Simulation summary

| formula | symmetry | system | functional | remark | result |
|---|---|---|---|---|---|
| isolated neutral In–Te atom pair | - | lowest state found, E(AB) − E(A) − E(B) | scalar-relativistic ωB97M-V | not checked against measurements | E_int at R = 1.4 Å 50.98 eV; E_int at R = 1.5 Å 33.32 eV; E_int at R = 1.6 Å 21.51 eV; E_int at R = 1.8 Å 7.981 eV; E_int at R = 2 Å 1.652 eV; E_int at R = 2.2 Å -1.152 eV |
| the transition state of the gas-phase ligand exchange Ru(C2H5)Cp(CO)2 + Al(CH3)3 → Ru(CH3)Cp(CO)2 + Al(C2H5)(CH3)2 | - | singlet path, step 1 of 2 | ωB97X-D3(BJ) | - | Ru-C bond length (bond that breaks during the reaction) 2.20 angstrom; bond order (Mayer) of the Ru–C bond broken on going from reactants to products 0.75; Al-C bond length (bond that breaks during the reaction) 2.03 angstrom; bond order (Mayer) of the Al–C bond broken on going from reactants to products 0.80; d(Ru–C) for the bond formed by the reaction 2.69 angstrom; bond order (Mayer) of the Ru–C bond formed on going from reactants to products 0.27 |
| a free-standing (100) film of 6 cation layers cut from polar orthorhombic (Pca21) ZrO2 | - | polar axis c, in-plane lattice relaxed, with areas as cut, bare | LDA on r²SCAN+rVV10 geometries | not checked against measurements; the film left that phase as it relaxed, and what it became depends on the search | slab energy in excess of the bulk crystal divided by the total area of both surfaces 1.290 J/m^2; energy difference E − Em (m: bulk monoclinic P21/c phase) 385.5 meV per cation; unsigned vacuum potential jump ΔV_vac between opposite faces 0.00 eV |
| dissociation of adsorbed AlH into adsorbed Al and H on the Al-terminated Al3Ta(110) surface | - | - | rev-vdW-DF2 | this method missed its lab check | activation barrier relative to the adsorbed reactant 0.04 eV |
| a-InGaZnO4 (cooling rate 270 K/ps) | - | Zn atom (bonded to 4 O; 3.28 Å from the defect) at an O vacancy (charge 0; the missing O was bonded to 2 In and 2 Zn; nearest metals In at 1.4 Å, Zn at 2.0 Å, Zn at 2.0 Å, Zn at 3.3 Å and Ga at 3.3 Å) | r2SCAN | such values missed their lab check; a learned potential made the glass; the structure isn't a minimum in HSE06; includes a lasting rearrangement of the glass | ⁶⁷Zn quadrupolar coupling constant C_Q -14.8 MHz; quadrupolar asymmetry 0.50 |
| reaction MoH2Cp2* + O* → MoH2(Cp)* + cyclo[CH(O)CHCHCHCH]* on Mo(110) | - | - | harmonic transition-state theory on rev-vdW-DF2 | this method missed its lab check on barriers | log10(k_rev/s⁻¹) at 300 °C, per site at unit coverages 2.8 |
| isolated neutral Tc–Hf atom pair | - | lowest state found, E(AB) − E(A) − E(B) | scalar-relativistic PBE0 | not checked against measurements; lacks spin-orbit coupling, which matters here | E_int at R = 1.1 Å 122.3 eV; E_int at R = 1.2 Å 71.85 eV; E_int at R = 1.3 Å 41.04 eV; E_int at R = 1.4 Å 22.12 eV; E_int at R = 1.5 Å 10.65 eV; E_int at R = 1.6 Å 3.907 eV |
| isolated neutral O–Zr atom pair | - | lowest electronic state found, unrestricted calculation | scalar-relativistic r²SCAN | - | difference between the numbers of majority- and minority-spin electrons at 1.2 Å 2; difference between the numbers of majority- and minority-spin electrons at 1.3 Å 2; difference between the numbers of majority- and minority-spin electrons at 1.4 Å 2; difference between the numbers of majority- and minority-spin electrons at 1.5 Å 2 |
| H_i defect in amorphous In-Ga-Zn oxide, cation ratio In:Ga:Zn = 1:3:6 | - | 154-atom supercell, sample 1 | HSE06 (relaxed in HSE06) + transition-state theory with r²SCAN prefactors | a learned potential made the glass; the activation energy is too high, to judge by measurements | log10 of the defect diffusion coefficient in cm²/s at 100 °C, with the Fermi level at the CBM and trapping at charge -1 -17.4; log10 of the defect diffusion coefficient in cm²/s at 200 °C, with the Fermi level at the CBM and trapping at charge -1 -14.0; log10 of the defect diffusion coefficient in cm²/s at 300 °C, with the Fermi level at the CBM and trapping at charge -1 -11.8; log10 of the defect diffusion coefficient in cm²/s at 400 °C, with the Fermi level at the CBM and trapping at charge -1 -10.3 |
| Ti(NMe2)4 adsorbed on amorphous Si3N4 with 4.3 NH2 and 4.3 NH per nm² | - | 0.86 intact molecules per nm² | HSE06-D3//r²SCAN+rVV10 | not checked against measurements; partly dissociated, with a bond stretched by over 18%; one small patch, and a learned potential made the glass; the surface is metastable, as it has a lower form; a bond of the surface opens | adsorption energy, defined as E(adsorbate/surface) − E(surface) − E(free adsorbate) -1.24 eV |
| a free-standing (001) film of 6 cation layers cut from polar orthorhombic (Pca21) Hf0.5Zr0.5O2 | - | polar axis c, Hf and Zr in alternate planes, with 2 × (F⁻ added on the positive face and O replaced by F on the negative face) per 26 Å² cell, faces named by its polarization as cut | PBEsol on r²SCAN+rVV10 geometries | not checked against measurements; the film left that phase as it relaxed, and what it became depends on the search | surface excess energy per unit area, averaged over the top and bottom surfaces and referenced to the crystal and free HF and H2O at 0 K -0.188 J/m^2; relative energy ΔE with the bulk m-phase (P21/c) and isolated HF and H2O at 0 K as reference states 3.9 meV per cation; vacuum level on the side the polarization points toward minus that on the opposite side 0.01 eV |
| 4H-SiC | #186 | C_Si-H_i, 4H phase, q = -1, Si lattice site with 4 Si–C distances of 1.88–1.89 Å | r2SCAN | such values missed their lab check; the frozen core may make Si's shifts 10 to 20% too large | initial-state Si 2p core-level binding energy shift relative to pristine bulk for an atom 3.0 Å from the defect center (3rd highest value among 3 inequivalent site types at that distance) -0.94 eV; initial-state Si 2p core-level binding-energy shift relative to the perfect crystal, averaged over 2 atoms 3.0 Å from the defect center (2nd highest value among 3 site types at that distance) -0.87 eV; Si 2p EB(defective) − EB(pristine), initial state only, 3-atom average for the highest-valued of 3 kinds of site at 3.0 Å from the defect centre -0.26 eV; silicon 2p initial-state core-level shift (CLS) in binding energy with respect to the pristine crystal, for the one atom with the lower value among 2 inequivalent types 3.2 Å from the center of the defect -0.56 eV; initial-state ΔEB(Si 2p) w.r.t. perfect crystal (avg. of 2 atoms at r = 3.2 Å from defect center, higher-valued of 2 site types at this r) -0.49 eV |
| the gas-phase ion-pair formation e⁻ + RuH2 → RuH⁺ + H⁻ + e⁻ | - | - | PBE0-D3(BJ)//ωB97X-D3(BJ) | not checked against measurements; a ground state's spin is unsure | minimum energy thermochemically required for the reaction at 0 K 10.19 eV |
| gaseous SiH(NMe2) | - | name: (dimethylamido)hydridosilicon | binary-encounter-Bethe (BEB) theory on Hartree-Fock orbitals with an ωB97M-V threshold | not checked against measurements | total electron impact ionisation cross-section at 70 eV 11.6 Å²; total electron impact ionisation cross-section at 100 eV 11.0 Å²; total electron impact ionisation cross-section at 200 eV 8.52 Å²; total electron impact ionisation cross-section at 500 eV 4.90 Å²; total electron impact ionisation cross-section at 1000 eV 2.94 Å² |
| gallium substituting for a single rhodium atom 0.8 Å beneath the silicon-terminated (011) surface of RhSi in the MnP structure | - | lattice parameters b < a < c | rev-vdW-DF2 | this method missed its lab check on pure metals | E_form(Ga_Rh) with respect to GaH3(g) − 3/2 H2(g) and solid Rh -0.05 eV |
| ZnTe | #216 | ISF lying in the (111) plane, 3% out-of-plane compression, with work against the resulting constant stress counted in the energy, periodic array with 48 Å spacing | TASK on r²SCAN geometries | not checked against measurements | computed band gap of the perfect crystal 2.579 eV |